DFT results

Compound & Symmetry & Theory & Result \\
\hline
Ti3Mn2Rh & P4/mmm & r2SCAN & magnetization M 0.11 μ_B/atom \\
Hf3Co4Si4 & Immm & r2SCAN & absolute ratio of negative- to positive-Grüneisen mode contributions to thermal expansion at 300 K, calculated with r²SCAN 0.00 %; αV/3 at 300 K (r2SCAN, full QHA) 8.3 10⁻⁶/K; r2SCAN mismatch in average coefficient of linear thermal expansion at 300 K against a target of 21 × 10⁻⁶/K 13.0 10⁻⁶/K \\
Ag2HgSnTeSe3 & Cm & HSE06 & calculated direct band gap 0.31 eV; volumetric mass density 6.29 g/cm3; energy above the convex hull of competing phases 8 meV atom⁻¹ \\
MgAl2SiN4 & Pmn21 & r2SCAN & magnetization M 0.00 μ_B/atom \\